First-principles data

Task: estimate the r2SCAN+rVV10 result for NH3 on the fluorinated (001) surface of monoclinic ZrO2 carrying 7.5 bridging F atoms per nm² (molecularly adsorbed at 0.93 per nm²).
Answer: net atoms-in-molecules (Bader) charge on the adsorbate 0.11 e and vacuum energy level shift on adsorption -0.77 eV

Task: estimate the ωB97M-V//ωB97X-D3(BJ) result for the gas-phase ligand-exchange reaction ZrCl4 + BH3 → ZrHCl3 + BH2Cl (remark: not checked against measurements).
Answer: enthalpy of reaction at 298 K 95.9 kJ mol⁻¹, ΔGr at 1 bar and 100 °C 85.2 kJ mol⁻¹, ΔGr at 1 bar and 200 °C 82.2 kJ mol⁻¹, ΔGr at 1 bar and 300 °C 79.1 kJ mol⁻¹ and ΔGr at 1 bar and 400 °C 76.0 kJ mol⁻¹

Q: What does r2SCAN+rVV10 on rescaled rev-vdW-DF2 geometries give for the Sn_Al defect in the first atomic plane of the Al-terminated (001) facet of θ-CuAl2 (remark: the same calculation in rev-vdW-DF2 missed its lab check on pure metals)?
A: The substitution energy E_sub (Sn from solid α-Sn, Al to solid Al) is -0.10 eV and the segregation energy relative to the equivalent site 4.7 Å below the surface (negative if this site is favored) is -1.00 eV.

Task: estimate the r2SCAN+rVV10 result for Be-Sn co-doped wurtzite GaN with 12.5% Be and 12.5% Sn on the cation sites (no applied stress, one SQS realization with cell contents Ga36Be6Sn6N48, uniformly poled (one domain)).
Answer: clamped-ion term e33^(0) -0.79 C/m², internal-strain part of the piezoelectric stress constant e33 1.68 C/m² and clamped-ion component C33 of the elastic tensor 452 GPa

Task: estimate the r2SCAN with semicore states result for an O atom (bonded to 1 In and 2 Ga at 1.88 to 2.04 Å) in InGaZnO4 in a low-density amorphous state at 5.53 g/cm³ (defect-free quenched configuration #6) (remark: such values missed their lab check; a learned potential made the glass).
Answer: C_Q(¹⁷O) 6.25 MHz

Task: estimate the DD-PBE0 on HSE06 geometries result for the N_O–H_i center in β-gallia (C2/m, #12) (charge +1, spin 1/2, on the O site with 3 Ga at a mean 1.87 Å, about C1 symmetry, nucleus: O with 3 Ga at 1.84 to 1.94 Å, 2.95 Å from the atom with the most spin) (remark: this charge is never the stable one).
Answer: ¹⁷O hyperfine coupling (Axx + Ayy + Azz)/3 -4.78 MHz, electron–nuclear dipolar coupling constant T for ¹⁷O (A∥ = A_iso + 2T) -4.22 MHz, ¹⁷O nuclear quadrupole coupling e²Qq/h 6.26 MHz and Voronoi spin population of the atom 0.023 electrons

Task: estimate the transition-state theory with Eckart tunneling on ωB97M-V//ωB97X-D3(BJ) result for the gas-phase reaction Ru(C2H5)Cp(CO) + cyclo[NHSiH2NHSiH2] → RuH(cyclo[NSiH2NHSiH2])(C2H5)Cp(CO) (second reactant: a molecular model of a silazane ring of two Si; surface modeled: silicon nitride) (remark: not checked against measurements; a structure keeps a stray imaginary mode).
Answer: log10 of the reaction efficiency k/k_coll at 100 °C in the high-pressure limit -16.7, log10 of the reaction efficiency k/k_coll at 200 °C in the high-pressure limit -14.5, log10 of the reaction efficiency k/k_coll at 300 °C in the high-pressure limit -13.0 and log10 of the reaction efficiency k/k_coll at 400 °C in the high-pressure limit -12.0

Task: estimate the rev-vdW-DF2 result for the reaction Ru(CH2CHCH2)2* + O* → Ru(CH2CHCH2)(CH2CCH2)* + OH* on Ru(0001) (remark: this method missed its lab check; the barrier may be far too high, as the path may not begin at the reactant's lowest pose).
Answer: barrier height from the separately adsorbed reactants 1.90 eV